When the (10-1) surface plane of monoclinic titanium tantalum niobium carbide (Ti₂TaNbC₄) (space group P2/c, No. 13) is calculated with r2SCAN, the work function φ is 3.76 eV.
When the (001) surface plane of orthorhombic AlP (aluminium phosphide) (space group Pbca, No. 61) (against: water) is calculated with band alignment (HSE06, as a correction to r²SCAN+rVV10) (remark: about 0.3 eV less on a face of like energy), the OER driving force of photogenerated holes at pH 7 from HSE06 is 1.07 eV.
When Cs2TeCl2F4 (space group P-1) is calculated with r2SCAN, the cell volume per atom is 27.8 Å^3/atom.
When the (0001) surface plane of hexagonal calcium lanthanum germanide (Ca₂La₃Ge₃) (space group P6₃/mcm, No. 193) is calculated with r2SCAN, the specific surface energy is 0.74 J m-2.
When trigonal scandium tantalum nitride (ScTa₃N₄) (space group P-3m1, No. 164) is calculated with r2SCAN, the magnetic moment is 0.00 μ_B/atom.
We ran r2SCAN on cubic ordered Na₀.₇₅Li₀.₂₅F (space group Pm-3m, No. 221) and found that its crystallographic density D_x is 2.79 g/cm³, its energy relative to competing phases is 52 meV/atom and its cohesion energy is 3.99 eV per atom.
We ran an optimally tuned hybrid on rhombohedral MgBe₁₂C₅N₂ (space group R-3m, No. 166) and found that its calculated band gap E_g is 2.68 eV.
When triclinic PtGe₂Si₃As₂ (space group P-1, No. 2) is calculated with r²SCAN+rVV10, the bulk modulus is 108 GPa.
When rhombohedral titanium vanadium nitride (TiVN₂) (space group R-3m, No. 166) is calculated with PBEsol, the cell volume per atom is 8.8 Å^3/atom.
When the (21-31) surface of ArHgXe34 (space group P-6m2) is calculated with r²SCAN+rVV10, the specific surface energy is 0.07 J m-2.
When an oxygen self-interstitial (Oᵢ) in Ruddlesden-Popper Sr₃Fe₂O₆ is calculated with r2SCAN, the interstitial oxygen binding energy is 1.04 eV, the partial atomic volume of a single added O atom is 0.7 Å^3, the change in total cell magnetisation on addition of one oxygen atom is 0.00 μ_B and the magnitude of the volume change on inserting one O atom is 0.7 Å^3.
When hexagonal lithium barium antimonide (LiBaSb) (space group P6₃/mmc, No. 194) is calculated with HSE06, the calculated min. direct gap is 1.45 eV.